Computed values

BaRhPdAs<sub>2</sub> [#119] was studied in DFT-r2SCAN, where its interband contribution to ε<sub>2</sub> at 3 eV equals 7.0 and its interband contribution to ε<sub>2</sub> at 5 eV equals 6.9.
Within r2SCAN+rVV10, Nb2NiS6 [C2/m] is found to have an interband contribution to ε<sub>2</sub> at 3 eV of 8.3 and an interband contribution to ε<sub>2</sub> at 5 eV of 12.
BaPd<sub>12</sub>B<sub>6</sub> [#166] was studied in DFT-r2SCAN, where its interband contribution to ε<sub>2</sub> at 3 eV equals 11 and its interband contribution to ε<sub>2</sub> at 5 eV equals 6.2.
Fe<sub>3</sub>Co<sub>3</sub>Si<sub>2</sub> [#160] was studied in DFT-r2SCAN, where its interband contribution to ε<sub>2</sub> at 3 eV equals 13 and its interband contribution to ε<sub>2</sub> at 5 eV equals 6.7.
Within DFT-r2SCAN, Sc<sub>3</sub>Pd<sub>4</sub>Ge<sub>4</sub> [#71] is found to have an interband contribution to ε<sub>2</sub> at 3 eV of 15 and an interband contribution to ε<sub>2</sub> at 5 eV of 7.7.
MgRuGe [I4mm] was studied in DFT-r2SCAN, where its interband contribution to ε<sub>2</sub> at 3 eV equals 20 and its interband contribution to ε<sub>2</sub> at 5 eV equals 18.
Within DFT-r2SCAN, MgNi2PdN [P4/mmm] is found to have an interband contribution to ε<sub>2</sub> at 3 eV of 13 and an interband contribution to ε<sub>2</sub> at 5 eV of 6.3.
YTi4Ru5 [P4/mmm] was studied in DFT-r2SCAN, where its interband contribution to ε<sub>2</sub> at 3 eV equals 25 and its interband contribution to ε<sub>2</sub> at 5 eV equals 13.
Within DFT-r2SCAN, IrAl<sub>3</sub> [#194] is found to have an interband contribution to ε<sub>2</sub> at 0.5 eV of 4.5, an interband contribution to ε<sub>2</sub> at 0.75 eV of 7.2, an interband contribution to ε<sub>2</sub> at 1 eV of 8.8, an interband contribution to ε<sub>2</sub> at 1.25 eV of 7.3, an interband contribution to ε<sub>2</sub> at 1.5 eV of 6.5 and an interband contribution to ε<sub>2</sub> at 2 eV of 9.1.
Within DFT-r2SCAN, Sr<sub>3</sub>Ag<sub>9</sub>Zn<sub>2</sub> [#71] is found to have an interband contribution to ε<sub>2</sub> at 3 eV of 3.4 and an interband contribution to ε<sub>2</sub> at 5 eV of 3.6.
ScPd<sub>4</sub> [#74] was studied in DFT-r2SCAN, where its interband contribution to ε<sub>2</sub> at 3 eV equals 17 and its interband contribution to ε<sub>2</sub> at 5 eV equals 6.7.
Within DFT-r2SCAN, YZrIr [P-62m] is found to have an interband contribution to ε<sub>2</sub> at 0.5 eV of 62, an interband contribution to ε<sub>2</sub> at 0.75 eV of 28, an interband contribution to ε<sub>2</sub> at 1 eV of 22, an interband contribution to ε<sub>2</sub> at 1.25 eV of 22, an interband contribution to ε<sub>2</sub> at 1.5 eV of 21 and an interband contribution to ε<sub>2</sub> at 2 eV of 15.
Within DFT-r2SCAN, NbWAl<sub>6</sub> [#123] is found to have an interband contribution to ε<sub>2</sub> at 3 eV of 27 and an interband contribution to ε<sub>2</sub> at 5 eV of 14.
Within DFT-r2SCAN, La<sub>2</sub>In<sub>3</sub> [#43] is found to have an interband contribution to ε<sub>2</sub> at 3 eV of 11 and an interband contribution to ε<sub>2</sub> at 5 eV of 7.3.
PtAuGa [#44] was studied in DFT-r2SCAN, where its interband contribution to ε<sub>2</sub> at 3 eV equals 11 and its interband contribution to ε<sub>2</sub> at 5 eV equals 6.6.
Ba<sub>2</sub>ZnAl<sub>2</sub> [#71] was studied in DFT-r2SCAN, where its interband contribution to ε<sub>2</sub> at 3 eV equals 12 and its interband contribution to ε<sub>2</sub> at 5 eV equals 5.1.
Pd8Ge2As [Immm] was studied in DFT-r2SCAN, where its interband contribution to ε<sub>2</sub> at 3 eV equals 11 and its interband contribution to ε<sub>2</sub> at 5 eV equals 6.5.
Within DFT-r2SCAN, ZrAgInGa [Pmmm] is found to have an interband contribution to ε<sub>2</sub> at 0.5 eV of 23, an interband contribution to ε<sub>2</sub> at 0.75 eV of 22, an interband contribution to ε<sub>2</sub> at 1 eV of 21, an interband contribution to ε<sub>2</sub> at 1.25 eV of 18, an interband contribution to ε<sub>2</sub> at 1.5 eV of 18 and an interband contribution to ε<sub>2</sub> at 2 eV of 21.
Within DFT-r2SCAN, BaMg<sub>2</sub>Zn<sub>2</sub> [#139] is found to have an interband contribution to ε<sub>2</sub> at 0.5 eV of 68, an interband contribution to ε<sub>2</sub> at 0.75 eV of 31, an interband contribution to ε<sub>2</sub> at 1 eV of 18, an interband contribution to ε<sub>2</sub> at 1.25 eV of 13, an interband contribution to ε<sub>2</sub> at 1.5 eV of 17 and an interband contribution to ε<sub>2</sub> at 2 eV of 14.
Zr<sub>3</sub>Fe<sub>2</sub>Ir [#123] was studied in DFT-r2SCAN, where its interband contribution to ε<sub>2</sub> at 3 eV equals 17 and its interband contribution to ε<sub>2</sub> at 5 eV equals 14.
Within DFT-r2SCAN, Ca<sub>3</sub>Ru<sub>4</sub>Ge<sub>4</sub> [#217] is found to have an interband contribution to ε<sub>2</sub> at 0.5 eV of 52, an interband contribution to ε<sub>2</sub> at 0.75 eV of 55, an interband contribution to ε<sub>2</sub> at 1 eV of 30, an interband contribution to ε<sub>2</sub> at 1.25 eV of 30, an interband contribution to ε<sub>2</sub> at 1.5 eV of 17 and an interband contribution to ε<sub>2</sub> at 2 eV of 12.
Within DFT-r2SCAN, CoRh<sub>2</sub> [#164] is found to have an interband contribution to ε<sub>2</sub> at 0.5 eV of 200, an interband contribution to ε<sub>2</sub> at 0.75 eV of 118, an interband contribution to ε<sub>2</sub> at 1 eV of 92, an interband contribution to ε<sub>2</sub> at 1.25 eV of 64, an interband contribution to ε<sub>2</sub> at 1.5 eV of 43 and an interband contribution to ε<sub>2</sub> at 2 eV of 26.
EuNpO<sub>4</sub> [#166] was studied in r2SCAN+U, where its interband contribution to ε<sub>2</sub> at 3 eV equals 2.9 and its interband contribution to ε<sub>2</sub> at 5 eV equals 4.2.
Within r2SCAN+rVV10, BaLa<sub>4</sub>S<sub>5</sub> [#12] is found to have an interband contribution to ε<sub>2</sub> at 3 eV of 1.6 and an interband contribution to ε<sub>2</sub> at 5 eV of 3.8.